Calculated properties

r²SCAN+rVV10 gives the reaction O-H* + Hf(OiPr)4 → O-Hf(OiPr)3* + iPrOH (Hf(OiPr)4 = tetraisopropoxohafnium) at a full inhibitor layer of (dimethylamino)trimethylsilane (bound by SiMe3(NMe2) + H* → SiC3H9* + C2H7N; 2.8 per nm²), less one molecule per cell, on amorphous SiO2 with 4.1 OH per nm² (1.45 nm² cell) (remark: not checked against measurements; from a constrained structure, not a true saddle; one patch of a glass that a learned potential made; the slab has a lower form) an energy of the transition state with respect to the separated reactants of -0.74 eV and an increase in TS energy caused by the inhibitor, relative to the uninhibited surface, each at its best site of 0.57 eV. r²SCAN+rVV10 gives the reaction N-H* + Hf(NMe2)4 → N-Hf(NMe2)3* + HNMe2 (Hf(NMe2)4 = tetrakis(dimethylamido)hafnium) at a full inhibitor layer of 2,2,6,6-tetramethyl-3,5-heptanedione (enol) (bound by Hthd + NH2* → C11H19O2* + NH3; 1.7 per nm²) on a-Si₃N₄ with 4.3 NH₂/nm² and 4.3 NH/nm² (1.16 nm² surface unit cell) (remark: not checked against measurements; from a constrained structure, not a true saddle; its edge-sharing tetrahedra may be unusually reactive; one patch of a glass that a learned potential made; the slab has a lower form) an energy of the transition state with respect to the separated reactants of 5.46 eV, an activation energy from the adsorbed state of 6.14 eV and an increase in TS energy caused by the inhibitor, relative to the uninhibited surface, each at its best site of 6.37 eV. rev-vdW-DF2//r²SCAN+rVV10 predicts that the reaction Ru(chd)(CO)3 → Ru(chd)(CO)3* (between the inhibitors; Ru(chd)(CO)3 = tricarbonyl(1,3-cyclohexadiene)ruthenium) at a full inhibitor layer of ethanol (bound by EtOH → C2H5O* + ½ H2; 5.7 per nm²), less one molecule per cell, on bare Ru(0001) slab (1.57 nm² surface unit cell) (remark: not checked against measurements; the top may be a constrained point on the way into the layer) has an energy of the transition state with respect to the separated reactants of 0.65 eV and an activation energy from the adsorbed state of 1.26 eV. r²SCAN on r²SCAN+rVV10 geometries gives the reaction Si-Si + H2O → Si-OH + H-Si of one molecule with one Si-Si bond in amorphous hydrogenated silicon-rich nitride (SiN:H) with 13 atomic percent hydrogen (simulation cell Si₅₂N₅₆H₁₆) (one 2.26 Å bond screened for low saddle-point energy, nearest neighbours 3 N plus 1 Si for the attacked Si and 3 N plus 1 Si for the leaving Si, whose remaining bonds lie 96°, 109° and 122° from this one) (remark: barely checked against measurements; the glass is a bond-switching model; probably about 0.2 eV too low, to judge by coupled cluster on molecules; the highest of 2 saddles) a transition state energy E_TS (referenced to the free gas and pristine glass) of 1.04 eV and an activation energy relative to the molecule's lowest-energy state next to the bond of 1.42 eV. r²SCAN+rVV10 predicts that the reaction [C4H10O3P]* + Ru(tmm)(CO)3 → [C4H10O3P]Ru(tmm)(CO)2* + CO (Ru(tmm)(CO)3 = tricarbonyl(trimethylenemethane)ruthenium) at a full inhibitor layer of butylphosphonic acid (bound by BuPO3H2 + OH* → PC4H10O3* + H2O; 5.4 per nm²) on amorphous Al₂O₃ surface with an OH density of 7.2 nm⁻² (1.11 nm² surface unit cell) (remark: not checked against measurements; from a constrained structure, not a true saddle; one patch of a glass that a learned potential made; the reference layer relaxed to a lower form; the slab has a lower form) has an energy of the transition state with respect to the separated reactants of 3.19 eV and an activation energy from the adsorbed state of 3.76 eV. rev-vdW-DF2//r²SCAN+rVV10 predicts that the reaction O-H* + HfCp(NMe2)3 → O-Hf(C5H5)(NMe2)2* + HNMe2 (HfCp(NMe2)3 = (cyclopentadienyl)tris(dimethylamido)hafnium) at a full inhibitor layer of 3-hexyne (bound by hexyne + H* → C6H11*; 2.5 per nm²) on amorphous HfO₂ surface with an OH density of 6.7 nm⁻² (1.19 nm² surface unit cell) (remark: not checked against measurements; a surface atom is drawn up, over an unknown barrier; an unconfirmed saddle; one patch of a glass that a learned potential made) has an energy of the transition state with respect to the separated reactants of 1.54 eV, an activation energy from the adsorbed state of 2.23 eV and an increase in TS energy caused by the inhibitor, relative to the uninhibited surface, each at its best site of 2.94 eV. optB88-vdW//r²SCAN+rVV10 predicts that the reaction [C6H6N]* + Mo(PhEt)2 → [C6H6N]Mo(PhEt)* + PhEt (Mo(PhEt)2 = bis(ethylbenzene)molybdenum) at a full inhibitor layer of aniline (bound by aniline → C6H6N* + ½ H2; 4.5 per nm²) on clean TiN(100) surface (1.78 nm² surface unit cell) (remark: not checked against measurements; a structure isn't fully relaxed; from a constrained structure, not a true saddle) has an energy of the transition state with respect to the separated reactants of 5.34 eV. optB88-vdW//r²SCAN+rVV10 predicts that the reaction Hf(NMe2)4 → Hf(NMe2)3* + NMe2* (Hf(NMe2)4 = tetrakis(dimethylamido)hafnium) at a full inhibitor layer of hexanethiol (bound by HexSH → C6H13S* + ½ H2; 6.1 per nm²) on bare Cu(111) slab (1.48 nm² surface unit cell) (remark: not checked against measurements; a surface atom is drawn up, over an unknown barrier; from a constrained structure, not a true saddle; its electronic state is in doubt) has an energy of the transition state with respect to the separated reactants of 2.87 eV and an activation energy from the adsorbed state of 3.51 eV. rev-vdW-DF2 on r²SCAN+rVV10 geometries gives the reaction Si-N + HBr → Si-Br + H-N of one molecule with one Si-N bond in hydrogenated a-SiCN containing 39 atom % H (Si₃₆N₂₂C₂₈H₅₄ supercell) (one typical site, d(Si–N) = 1.76 Å, ∠Si–N–Si = 106° and 117° to this bond, attacked Si coordination 1 H + 1 N + 2 C, leaving N coordination 3 Si) (remark: barely checked against measurements; the glass is a bond-switching model; probably about 0.2 eV too low, to judge by coupled cluster on molecules; the highest of 2 saddles) a transition state energy E_TS (referenced to the free gas and pristine glass) of 0.34 eV. r²SCAN+rVV10 predicts that the reaction Hf(NEtMe)4 → C12H31HfN4* + H* (by C-H scission; Hf(NEtMe)4 = tetrakis(ethylmethylamido)hafnium) at a full inhibitor layer of butanethiol (bound by BuSH → C4H9* + S* + ½ H2; 2.7 per nm²) on bare W(110) slab (1.48 nm² surface unit cell) (remark: not checked against measurements; the inhibitors move aside, over an unknown barrier) has an energy of the transition state with respect to the separated reactants of 0.08 eV, an activation energy from the adsorbed state of 1.18 eV and an increase in TS energy caused by the inhibitor, relative to the uninhibited surface, each at its best site of 3.49 eV. r²SCAN+rVV10 gives the reaction [C4H10O3P]* + Ru(tmm)(CO)3 → [C4H10O3P]Ru(tmm)(CO)2* + CO (Ru(tmm)(CO)3 = tricarbonyl(trimethylenemethane)ruthenium) at a full inhibitor layer of butylphosphonic acid (bound by BuPO3H2 + OH* → PC4H10O3* + H2O; 1.4 per nm²) on amorphous WO₃ with 4.1 OH/nm² (model of the native oxide on W) (1.46 nm² surface unit cell) (remark: not checked against measurements; from a constrained structure, not a true saddle; its electronic state is in doubt; may be too low, as electrons probably enter the slab's coarsely sampled conduction band; one patch of a glass that a learned potential made) an energy of the transition state with respect to the separated reactants of 1.39 eV and an activation energy from the adsorbed state of 2.13 eV. r²SCAN+rVV10 gives the reaction O-H* + MoO2Cl2 → O-MoO2Cl* + HCl at a full inhibitor layer of (dimethylamino)trimethylsilane (bound by SiMe3(NMe2) + H* → SiC3H9* + C2H7N; 3.4 per nm²), less one molecule per cell, on amorphous TiO₂ surface with an OH density of 4.1 nm⁻² (1.46 nm² surface unit cell) (remark: not checked against measurements; one patch of a glass that a learned potential made) an energy of the transition state with respect to the separated reactants of -0.31 eV, an activation energy from the adsorbed state of 0.53 eV, an increase in TS energy caused by the inhibitor, relative to the uninhibited surface, each at its best site of 0.56 eV, a ΔE_rxn (separated reactants → adsorbed products) of -0.65 eV and an overall reaction energy, separated reactants to separated products of -0.44 eV. rev-vdW-DF2//r²SCAN+rVV10 predicts that the reaction O-H* + HfCl4 → O-HfCl3* + HCl (first ligand exchange) on hydroxylated monoclinic ZrO2(-111), with 2.3 terminal OH, 2.3 bridging OH and 2.3 H2O per nm² (1.33 nm² surface cell) (remark: r2SCAN+rVV10 missed its lab check on barriers; a higher saddle may lie on the way; a lower path may exist) has a barrier height measured from the separated reactants of -1.04 eV and a back-reaction barrier from the surface-bound products of 0.86 eV. r²SCAN on r²SCAN+rVV10 geometries gives the reaction Si-O + H2 → Si-H + H-O of one molecule with one Si-O bond in organosilicate glass (SiCOH) with CH2 as a quarter of its bridges (modelled as Si32C16O48H32) (at one 1.63 Å bond picked for a low transition state, with the attacked Si bonded to 3 O and 1 C, and the leaving O to 2 Si at an angle of 138° to the bond) (remark: barely checked against measurements; the glass is a bond-switching model; probably about 0.2 eV too low, to judge by coupled cluster on molecules) a transition state energy E_TS (referenced to the free gas and pristine glass) of 2.26 eV and an activation energy relative to the molecule's lowest-energy state next to the bond of 2.30 eV. r²SCAN+rVV10 predicts that the reaction Ru(tmm)(CO)3 → Ru(tmm)(CO)2* + CO (Ru(tmm)(CO)3 = tricarbonyl(trimethylenemethane)ruthenium) at a full inhibitor layer of 3-hexyne (bound by hexyne + H* → C6H11*; 2.8 per nm²), less one molecule per cell, on Cu₂O(100) with a bridging OH density of 5.6 nm⁻², as a model of the native oxide on Cu (1.43 nm² surface unit cell) (remark: not checked against measurements) has an energy of the transition state with respect to the separated reactants of 0.87 eV, an activation energy from the adsorbed state of 1.70 eV, an increase in TS energy caused by the inhibitor, relative to the uninhibited surface, each at its best site of 0.41 eV, a ΔE_rxn (separated reactants → adsorbed products) of 0.56 eV and an overall reaction energy, separated reactants to separated products of 1.30 eV. optB88-vdW//r²SCAN+rVV10 predicts that the reaction Hf(NMe2)4 → Hf(NMe2)3* + NMe2* (Hf(NMe2)4 = tetrakis(dimethylamido)hafnium) at a full inhibitor layer of acetylacetone (enol) (bound by Hacac → C5H7O2* + ½ H2; 3.3 per nm²) on bare Mo(110) slab (1.54 nm² surface unit cell) (remark: not checked against measurements; from a constrained structure, not a true saddle; the inhibitors move aside, over an unknown barrier) has an energy of the transition state with respect to the separated reactants of 4.15 eV, an activation energy from the adsorbed state of 5.08 eV and an increase in TS energy caused by the inhibitor, relative to the uninhibited surface, each at its best site of 6.90 eV.